Computed values

Dy3CS2 (#71) was studied in r²SCAN with the coupling to phonons, where its linear specific heat coefficient γ_el (r2SCAN, incl. any SOC correction) equals 4.73 mJ/(mol K²).
Ba2Cd(BO3)2 (C2/m) was studied in rev-vdW-DF2, where its formation enthalpy equals -2.62 eV/atom.
Within r²SCAN+rVV10, Ag2CdSnSe3S (#7) is found to have a mean atomic volume of 26.6 Å³/atom.
Within HSE, CeTh3O8 (#166) is found to have a calculated E_g (direct) of 3.65 eV and a calculated E_g (with SOC) of 3.44 eV.
KBa2Bi3O9 (#164) was studied in r²SCAN, where its ρ equals 7.51 g cm⁻³, its formation energy ΔE_cp relative to the most competing phases equals -2 meV/atom, its crystal binding energy relative to isolated atoms equals 4.26 eV/atom and its total density of states (TDOS) at E_F equals 0.09 per eV per atom.
ordered Mg0.5Hg0.5Te (#122) (temperature: 300) was studied in r²SCAN+rVV10, where its lattice contribution to the thermal conductivity at room temperature, maximized over direction (Boltzmann equation, r2SCAN functional) equals 0.72 W m⁻¹ K⁻¹, its average LTC at room temperature excluding isotope scattering, from r2SCAN Boltzmann transport calculations equals 0.70 W m⁻¹ K⁻¹, its relative weight of four-phonon processes in the scattering of heat-conducting phonons at room temperature (r2SCAN Boltzmann transport) equals 33.4 %, its phonon mean free path at 50% cumulative lattice thermal conductivity at room temperature (BTE, r2SCAN) equals 27.7 nm, its r2SCAN phonon thermal conductivity in the a direction at room temperature from Boltzmann transport theory equals 0.68 W m⁻¹ K⁻¹ and its phonon thermal conductivity along b at room temperature from r²SCAN Boltzmann transport calculations equals 0.68 W m⁻¹ K⁻¹.
BaBi2O6 (#162) was studied in strained cells' stresses (r²SCAN+rVV10), where its AMSET input longitudinal modulus equals 124 GPa.
InGeS3 (#162) was studied in r²SCAN+rVV10, where its lattice contribution to the thermal conductivity at room temperature, maximized over direction (Boltzmann equation, r2SCAN functional) equals 7.15 W m⁻¹ K⁻¹.
Within r²SCAN+D4, As10Se3 (#166) is found to have a ρ of 5.55 g cm⁻³, a formation energy ΔE_cp relative to the most competing phases of 20 meV/atom and a total density of states (TDOS) at E_F of 0.10 per eV per atom.
Within r²SCAN, Sr5Ta4O15 (#165) is found to have a formation enthalpy of -3.33 eV/atom.
Within HSE, orthorhombic Nd2S3 (remark: 4f levels left out) is found to have a calculated E_g (direct) of 1.53 eV. In the lab, Nd2S3 (γ, Th3P4-defect structure, I-43d) shows an optical gap of 3.0 eV (approximate value, optical absorption).
TaNi5Cu2 (#139) was studied in r²SCAN, where its calculated electronic band gap equals 0.00 eV.